First-principles data

According to DFT-PBEsol, TbAlGeTe (P3m1) (remark: 4f levels left out) has a calculated band gap of 0.00 eV. According to r²SCAN+rVV10, Ac3Ge2S3 (I4/mmm) has a calculated band gap of 0.00 eV. According to hybrid DFT (HSE06), ScHO (F-43m) has a calculated band gap of 4.33 eV. According to hybrid DFT (HSE06), Sn(OH)Cl (C2/m) has a calculated band gap of 3.25 eV.